Calculated properties

formula & space group & system & theory & remark & result \\
\hline
zirconium disilicide (ZrSi$_2$) & Cmcm, orthorhombic & V impurity, element-rich limits at μ$_i$ = μ$_i$(pure element) or where a vacancy formation energy reaches zero, other compounds neglected & PBEsol on r²SCAN geometries & the same calculation in r2SCAN missed its lab check; this route is in doubt & equilibrium activation energy of diffusion by Zr vacancies, from its most stable site (Zr-rich) 9.68 eV; equilibrium activation energy of diffusion by Zr vacancies, from its most stable site (Si-rich) 5.79 eV \\
zirconium boride (ZrB$_2$) & P6/mmm, hexagonal & Cd impurity, element-rich limits at μ$_i$ = μ$_i$(pure element) or where a vacancy formation energy reaches zero, other compounds neglected & RPBE on r²SCAN geometries & the same calculation in r2SCAN missed its lab check; may not be converged with the cell's size; this route is in doubt & equilibrium activation energy of diffusion by Zr vacancies, from its most stable site (Zr-rich) 10.54 eV; equilibrium activation energy of diffusion by Zr vacancies, from its most stable site (B-rich) 6.96 eV \\